First-principles data

We ran EAM (force field) on the (111) surface plane of Co (Fm-3m) (8.1 Å film) and found that its surface energy per unit area is 2.31 J m-2. Measurements on Co (Fm-3m) find a mean surface energy of 2.282 J/m² (high temperature, near melting point).

We ran DFT (PBEsol) on the (100) surface plane of Hf4CN (Cmmm) (7.6 Å film) (remark: doubtful: it includes the strain energy of another functional's geometry) and found that its surface energy per unit area is 2.60 J m-2.

When the (101) surface plane of Zn-In compound ZnIn2 (I4/mcm) (4.4 Å film) is calculated with DFT (PBE), the surface energy per unit area is 0.48 J m-2.

We ran PET-OMAD-S (machine-learned potential) on the (001) surface plane of η-AuSn4 (Ccce) (6.7 Å film) and found that its surface energy per unit area is 0.56 J m-2.

We ran DFT (PBEsol) on the (110) surface plane of TiSnS4 (titanium tin sulfide) (Imma) (12.5 Å film) and found that its surface energy per unit area is 0.33 J m-2.

We ran MACE-MPA-0 (machine-learned potential) on the (010) surface of Cs2AgCuO2 (C2/m) (5.9 Å film) and found that its surface energy per unit area is 0.14 J m-2.

When the (10-10) surface of AgCu2 (P-3m1) (4.7 Å film) is calculated with r2SCAN meta-GGA, the surface energy per unit area is 1.32 J m-2.

When the (100) surface of CsLiBr2 (P4/nmm) (15.7 Å film) is calculated with PET-MAD-S 1.6 (machine-learned potential), the surface energy per unit area is 0.19 J m-2.

We ran DFT (PBEsol) on the (100) surface plane of PtNiSi (platinum nickel silicide) (I-4m2) (7.8 Å film) and found that its surface energy per unit area is 1.77 J m-2.

When the (11-20) surface plane of Al2O3 (aluminum oxide) (R3m) (7.5 Å film) is calculated with DFT-LDA (remark: doubtful: it includes the strain energy of another functional's geometry), the surface energy per unit area is 2.22 J m-2. In experiments on Al2O3 (phase not stated), the mean surface energy is 0.905 J/m² (polycrystal).

When the (11-20) surface plane of Ga2NP (P3m1) (3.6 Å film) is calculated with optB88-vdW (remark: doubtful: it includes the strain energy of another functional's geometry), the surface energy per unit area is 0.47 J m-2.

We ran DFT-LDA on the (001) surface plane of Au-Zr compound AuZr2 (I4/mmm) (5.7 Å film) and found that its surface energy per unit area is 2.43 J m-2.